Relaxed structures from a DFT study of gaseous MoCl5(SMe); name: pentachloro(methanethiolato)molybdenum

They can include metastable forms and fragments. An ion may have rearranged or come apart. Learned potentials proposed many of the starting structures.

The neutral form of MoCl5(SMe) (1 C, 5 Cl, 3 H, 1 Mo and 1 S atoms, singlet), relaxed in ωB97X-D3(BJ):
11
pbc="F F F"
Mo 0.694 -0.54 1.192
Cl 1.577 1.495 1.59
Cl 1.797 -2.281 2.021
Cl -0.92 -2.003 0.256
Cl 1.875 -0.544 -0.78
Cl -0.603 -0.252 3.059
C -0.858 0.842 -1.612
S -1.2 0.654 0.13
H 0.024 1.472 -1.736
H -0.654 -0.138 -2.041
H -1.732 1.293 -2.079

The cation of MoCl5(SMe) (1 C, 5 Cl, 3 H, 1 Mo and 1 S atoms, charge +1, doublet), relaxed in ωB97X-D3(BJ):
11
pbc="F F F"
Mo 0.918 -0.357 1.311
Cl 2.469 0.801 2.328
Cl 1.5 -2.381 1.783
Cl -1.362 -1.602 0.14
Cl 1.913 0.099 -0.652
Cl -0.556 0.246 2.901
C -0.953 0.642 -1.718
S -1.143 0.388 0.039
H -0.559 1.656 -1.822
H -0.274 -0.08 -2.162
H -1.954 0.588 -2.149

The anion of MoCl5(SMe) (1 C, 5 Cl, 3 H, 1 Mo and 1 S atoms, charge -1, doublet), relaxed in ωB97X-D3(BJ):
11
pbc="F F F"
Mo 0.125 -0.319 1.223
Cl 1.655 0.987 2.378
Cl 0.466 -2.099 2.749
Cl -1.243 -1.84 0.075
Cl 1.923 -0.958 -0.13
Cl -1.574 0.493 2.589
C -0.238 0.706 -1.913
S -0.591 1.281 -0.249
H 0.836 0.577 -2.045
H -0.725 -0.261 -2.052
H -0.633 1.433 -2.624
